[GGA-PBEsol] NiRuWSi3 [R3m], (11-20) face, 5.8 Å film: D(E) averaged from about 0.2 eV below to about 0.2 eV above E_F = 0.709 states/eV per atom